Task: estimate the HSE06 result for the silicon-vacancy pair (Si_N–Va_N) in β-Si3N4 (charge -1, spin 1/2, on the N site with 3 Si at a mean 1.74 Å and the N site with 3 Si at a mean 1.74 Å, about C1 symmetry, nucleus: N with 3 Si at 1.71 to 1.77 Å, 4.65 Å from the atom with the most spin) (remark: this charge is never the stable one).
Answer: nitrogen-14 hyperfine interaction tensor eigenvalue closest to zero 7.62 MHz, ¹⁴N principal hyperfine coupling constant (middle by magnitude) 7.70 MHz, largest-magnitude principal component of the nitrogen-14 hyperfine interaction 13.6 MHz and core contribution to A_iso(¹⁴N) -1.77 MHz